At the HISS level, the H_i defect in 3C-silicon carbide (F-43m, #216) (net spin 1 μB at charge 0 and 0 μB at charge -1, in a metastable form at charge 0) (remark: one charge is never the lowest (negative U); from an extrapolated curve; such barriers missed their lab check, and real ones can be far lower) shows a classical barrier for hole capture at charge state -1 (configuration-coordinate diagram) of 0.23 eV. According to DFT-HSE06, the Na_Al defect in wurtzite aluminum nitride (net spin 3 μB at charge +1 and 2 μB at charge 0) (remark: the spin is unsure) has a trap level E_t − E_v (0/+1) of 0.90 eV and a trap depth E_c − E_t (0/+1) of 4.69 eV. According to LAK on r2SCAN geometries, an O atom (bonded to 1 In and 3 Zn at 1.96 to 2.14 Å) in In-Zn-O in the amorphous phase (In:Zn at. ratio 1:3) (defect-free, quenched sample 7) (remark: such values missed their lab check; a learned potential made the glass) has a ¹⁷O QCC (C_Q) of 1.58 MHz. At the DFT-HSE06 level, As_Ga-Be_Ga in zinc-blende gallium arsenide (in its lowest form at each charge) shows a P_min (q = 0), lowest principal value of the elastic dipole tensor P_ij (P > 0 for expansion) of -3.5 eV, an intermediate eigenvalue of the elastic dipole tensor in charge state 0 (positive for lattice expansion) of -3.2 eV and an elastic dipole tensor, max. principal value (q = 0, > 0 for expansion) of -2.0 eV. According to HSE06 on r2SCAN+rVV10 geometries, wurtzite AlN co-doped with Zn (16.7% of cation sites) and Zr (16.7% of cation sites) ((0001) film at -2% biaxial strain, one quasi-random Al32Zn8Zr8N48 cell, uniform polarization reversal through the layered hexagonal structure) has a computed band gap (at the transition state) of 2.21 eV. At the r2SCAN with semicore states level, an O atom (bonded to 3 In at 2.07 to 2.15 Å) in In-Zn-O in the amorphous phase (In:Zn at. ratio 5:1) (defect-free, quenched sample 6) (remark: such values missed their lab check; a learned potential made the glass) shows a ¹⁷O QCC (C_Q) of 4.09 MHz. At the CCSD(T)//ωB97X-D3(BJ) level, the gas-phase dissociative ionization e⁻ + GeCl2(NEtMe) → GeCl(NEtMe) + Cl⁺ + 2 e⁻ (remark: not checked against measurements) shows a thermodynamic energy threshold E_thr at 0 K of 14.80 eV. According to LDA on r2SCAN+rVV10 geometries, an isolated slab of 6 cation layers cleaved from bulk rutile SnO2 (P42/mnm) along the (110) plane (2×1 cell, bare, doped with 2 Ga for Sn and 1 O vacancy per 43 Å² cell, dopants in the second cation layer) (remark: not checked against measurements) has a solution energy (taking up β-Ga2O3 and giving off rutile SnO2) of 0.916 eV per Ga and a change in the vacuum level difference across the slab relative to the undoped slab (surface closer to the dopants minus surface farther away) of 0.01 eV. At the optB88-vdW//rev-vdW-DF2 level, the reaction AlCpI2* → AlI2* + (Cp)* on Al-terminated Ni2Al3(10-11) (remark: the same calculation in rev-vdW-DF2 missed its lab check; an adsorbate's ring lies on the surface, and has nearly left its metal) shows an activation barrier relative to the adsorbed reactant of 0.62 eV. According to HSE06 ΔSCF on r2SCAN+rVV10 geometries, a C atom (in C2H6Al; bonded to 3 H and Al) of reacted AlMe3 (split into C2H6Al (on Ga and O) and CH3 (on Ga)) on bare β-Ga2O3(010) (coverage 0.73 per nm²) (remark: its lab check passed, but had no case like this; the surface is metastable, as it has a lower form; other products may be lower) has a C 1s binding energy (referenced to the vacuum level of the adsorbate-free surface, calibrated to one measured line) of 289.51 eV. According to HSE06 on r2SCAN geometries, an O atom (bonded to 3 Ga; 3.24 Å from the defect) at interstitial H (charge -1; as a hydroxyl; nearest metals Ga at 2.3 Å, Ga at 2.5 Å, Ga at 2.6 Å, Zn at 2.7 Å and Ga at 2.9 Å) in Ga-Zn-O in the amorphous phase (Ga:Zn at. ratio 5:1) (remark: such values missed their lab check; a learned potential made the glass; metals trap two of the electrons) has a ¹⁷O QCC (C_Q) of 4.62 MHz. According to DFT-HSE06, N_O-N_O in θ-alumina (charge +1, spin 1/2, on the O site with 3 Al at a mean 1.79 Å and the O site with 3 Al at a mean 1.79 Å, about C2h symmetry) (remark: this charge is never the stable one) has a total aluminum spin population of 0.12 electrons, a total nitrogen spin population of 0.79 electrons and a total oxygen spin population of 0.09 electrons. According to DFT-HSE06, Ge_Si-Pt_Si in diamond cubic silicon (net spin 0 μB at charge 0 and 1 μB at charge -1) (remark: the spin is unsure; the pair isn't bound at some charges; such values missed their lab check) has a lattice relaxation energy in charge state 0, starting from the relaxed structure of charge state -1 of 0.14 eV, a HR factor, q = 0, starting at the q = -1 geometry of 10, a 1D effective phonon energy ħΩ, charge 0, 0/-1 CCD of 14 meV, a lattice relaxation energy in charge state -1, starting from the relaxed structure of charge state 0 of 0.14 eV, a HR factor, q = -1, starting at the q = 0 geometry of 13 and a 1D effective phonon energy ħΩ, charge -1, 0/-1 CCD of 11 meV. According to DFT-r2SCAN, titanium aluminide (P4/mmm, #123) (L10 structure, in compression along [100], other stresses relaxed) (remark: run without spin, though a magnetic state lies lower at the highest stress) has a stiffness of the softest long-wavelength acoustic mode at 12% compressive strain of 22.2 GPa. According to binary-encounter-Bethe (BEB) theory on G0W0 levels//ωB97X-D3(BJ), gaseous WO2(OtBu)2 (name: bis(tert-butoxo)dioxotungsten) (remark: not checked against measurements) has an electron-impact ionisation rate coefficient for Maxwellian electrons at kT = 2 eV of 4.4e-16 m³/s, an electron-impact ionisation rate coefficient for Maxwellian electrons at kT = 3 eV of 4.5e-15 m³/s, an electron-impact ionisation rate coefficient for Maxwellian electrons at kT = 5 eV of 3.5e-14 m³/s and an electron-impact ionisation rate coefficient for Maxwellian electrons at kT = 10 eV of 2.1e-13 m³/s. At the r2SCAN + Landauer transport level, substitutional Al (Ni site) at the (111) twin boundary of NiSi in the MnP structure (0.88 solute atoms per nm²) (remark: this method missed its lab check on pure metals' clean boundaries; may not be converged) shows an impurity-induced excess boundary resistance (resistance × area) of -0.060 fΩ m², a specific resistance of 1.49 fΩ m², a mean reflection coefficient for electrons of 47.8 % and a conductance per area from the Landauer formula of 0.3197 ×10¹⁵ S/m². According to PBEsol ΔSCF on r2SCAN+rVV10 geometries, an F atom (bonded to Ti of the surface; F-surface Ti 1.77 Å) of reacted XeF2 (split into Xe (with no bond to the surface) and 2 × F (on Ti)) on clean anatase TiO2(101) (coverage 0.86 per nm²) (remark: not checked against measurements; other products may be lower) has a chemical shift ΔE_b of the fluorine 1s binding energy relative to fluorine bonded to xenon in XeF2 vapour of -2.15 eV. At the G0W0@ωB97X-D3(BJ)//ωB97X-D3(BJ) level, gaseous GaCl2(SMe) (name: dichloro(methanethiolato)gallium) shows an electron binding energy of occupied level 1, numbered downward from the highest with degenerate levels taken together of 10.0 eV. According to DFT-r2SCAN, the Cl_i defect in tungsten carbide (P-6m2, #187) (another low site, Cl takes a site of C and pushes that atom out, Cl next to 6 W and 9 C, host C displaced off the lattice sites, 0.05 Å from the nearest ideal C site) has a QTAIM atomic charge q(Cl) of -0.86 e and a chlorine atomic volume V from Bader partitioning of 12.4 Å³. According to LAK ΔSCF on r2SCAN geometries, an O atom (neighbours In at 2.09 Å (which has 6 O), In at 2.13 Å (6 O), In at 2.13 Å (6 O); 2.45 Å from the defect) at an O vacancy holding one H (charge -1; as H on metal; the missing O was bonded to 4 In; nearest metals In at 1.6 Å, In at 2.0 Å, In at 2.3 Å, In at 2.7 Å and In at 3.8 Å) in a-InGaZnO (In:Ga:Zn = 4:1:1) (remark: not checked against measurements; a learned potential made the glass; it may ionize in a larger cell; metals trap two of the electrons, and in HSE06 such forms are almost never as stable as charge +1; without the cell's charged background, about 0.2 eV higher per unit of positive charge) has an oxygen 1s core-level binding energy minus its mean value in the film without defects of -0.82 eV. At the HSE06 on r2SCAN+rVV10 geometries level, monoclinic P21/c Hf0.5Zr0.5O2 co-doped with Ba (3.12%) and W (3.12%) on the cation sublattice (stress-free, one quasi-random Hf15Zr15BaWO64 cell) (remark: not checked against measurements) shows an energy relative to the polar orthorhombic Pca2_1 phase of -46.9 meV per formula unit. According to DFT-r2SCAN, a Ga atom (bonded to 4 O; 3.45 Å from the defect) at an O vacancy (charge 0; the missing O was bonded to 2 In and 2 Ga; nearest metals Ga at 1.7 Å, In at 2.3 Å, Ga at 2.4 Å, In at 2.5 Å and Ga at 3.5 Å) in In-Ga-O in the amorphous phase (In:Ga at. ratio 3:1) (remark: not checked against measurements; a learned potential made the glass; the structure isn't a minimum in HSE06; it may ionize in a larger cell; with the core hole its sign may differ) has an initial-state gallium 1s core-electron binding energy minus its mean value in the film without defects of 0.43 eV and an initial-state chemical shift of the Ga 1s XPS binding energy from the same atom's defect-free value of 0.16 eV. At the PBEsol ΔSCF on r2SCAN geometries level, Lu_Hf-Nb_Hf in monoclinic hafnium oxide (charge 0, atom: O with 1 Nb at 1.89 Å, 1 Hf at 2.18 Å and 1 Lu at 2.21 Å, 1.9 Å from the defect) (remark: such values missed their lab check) shows an O 1s XPS chemical shift vs. the equivalent site in the defect-free crystal of 0.17 eV and an O 1s XPS chemical shift vs. the mean of all oxygen sites in the defect-free crystal of -0.06 eV. At the rev-vdW-DF2 level, the dissociation of adsorbed PH3 into adsorbed PH2 and H on the Al/Ru-terminated RuAl(110) surface (remark: this method missed its lab check; the saddle is mainly another motion than the bond's breaking) shows an activation barrier relative to the adsorbed reactant of 0.07 eV and a TS energy vs. gas-phase reactant of -1.66 eV.